{"compound": "MnAg2Cl4", "space_group": "P-42m", "method": "r2SCAN+U+rVV10", "heat of formation [eV/atom]": -0.96}
{"compound": "SrLiAs", "space_group": "Pnma", "method": "r²SCAN", "heat of formation [eV/atom]": -1.21}
{"compound": "Ca3Cu", "space_group": "Pnma", "method": "PBE", "heat of formation [eV/atom]": -0.07}
{"compound": "TiBe2 (titanium diberyllide)", "space_group": "Fd-3m", "method": "PBEsol", "heat of formation [eV/atom]": -0.19}
{"compound": "NbSeCl", "space_group": "P21/m", "method": "r2SCAN+rVV10", "heat of formation [eV/atom]": -1.30}
{"compound": "Cs2HfBr6 (cesium hafnium bromide)", "space_group": "P63mc", "lab value": "Cs2HfBr6 (Fm-3m): formation enthalpy -1793 kJ/mol, or -2.065 eV/atom (298 K)", "method": "r2SCAN+rVV10", "heat of formation [eV/atom]": -1.92}
{"compound": "KY(CO3)2", "space_group": "C2/c", "method": "r²SCAN", "heat of formation [eV/atom]": -2.32}
{"compound": "ZnSrGe", "space_group": "P-6m2", "method": "r²SCAN", "heat of formation [eV/atom]": -0.61}
{"compound": "Be2HCl3", "space_group": "P-31m", "method": "r2SCAN+rVV10", "heat of formation [eV/atom]": -1.28}
{"compound": "CuTlTe", "space_group": "P63/mmc", "method": "r2SCAN+rVV10", "heat of formation [eV/atom]": -0.17}
{"compound": "Na2NiCoO4", "space_group": "P2/m", "method": "r2SCAN+U", "heat of formation [eV/atom]": -1.43}
{"compound": "Ga3InHg2Te8", "space_group": "P-4", "method": "r2SCAN+rVV10", "heat of formation [eV/atom]": -0.36}
{"compound": "LiBe5H11", "space_group": "C2221", "method": "r²SCAN", "heat of formation [eV/atom]": -0.13}
{"compound": "Ni2V4O13", "space_group": "P-1", "method": "r2SCAN+U", "heat of formation [eV/atom]": -1.88}
{"compound": "ThRhGe", "space_group": "Pnma", "method": "PBEsol", "heat of formation [eV/atom]": -0.92}
{"compound": "RhTaSi", "space_group": "Pnma", "method": "r²SCAN", "heat of formation [eV/atom]": -0.89}
{"compound": "MgLa2", "space_group": "I4/mmm", "method": "PBE", "heat of formation [eV/atom]": -0.06}
{"compound": "ordered Mg0.5Zn0.5O", "space_group": "R-3m", "method": "HSE06", "heat of formation [eV/atom]": -2.11}
{"compound": "MnReCa2H6", "space_group": "Fm-3m", "method": "r²SCAN", "heat of formation [eV/atom]": -0.32}
{"compound": "BiCsO2", "space_group": "C2/c", "method": "r2SCAN+rVV10", "heat of formation [eV/atom]": -1.51}
{"compound": "Sn3MoK", "space_group": "Pm-3m", "method": "r²SCAN", "heat of formation [eV/atom]": 0.08}
{"compound": "PbHfF7", "space_group": "P1", "method": "r²SCAN", "heat of formation [eV/atom]": -3.24}
{"compound": "Mn2Mg2AsCl5", "space_group": "P-3m1", "method": "r2SCAN+U+rVV10", "heat of formation [eV/atom]": -1.56}
{"compound": "NaSc2O4H", "space_group": "P21/m", "method": "r²SCAN", "heat of formation [eV/atom]": -2.94}
{"compound": "Mg7PdPb4", "space_group": "P-43m", "method": "r²SCAN", "heat of formation [eV/atom]": -0.11}
{"compound": "MgFe2Ni6Ge4", "space_group": "P6/mmm", "method": "r²SCAN", "heat of formation [eV/atom]": -0.13}
{"compound": "Mn3La2O9", "space_group": "Cmmm", "method": "r²SCAN", "heat of formation [eV/atom]": -2.62}
{"compound": "Ni7Ti6", "space_group": "R-3m", "method": "r²SCAN", "heat of formation [eV/atom]": -0.36}
{"compound": "PtZrH", "space_group": "P4/nmm", "method": "r²SCAN", "heat of formation [eV/atom]": -0.91}
{"compound": "Hf2Ni", "space_group": "Fddd", "method": "PBE", "heat of formation [eV/atom]": -0.32}
{"compound": "RbCrF3", "space_group": "P3121", "method": "r2SCAN+U", "heat of formation [eV/atom]": -2.87}
{"compound": "Mn2SbTe", "space_group": "P-6m2", "method": "r²SCAN", "heat of formation [eV/atom]": -0.31}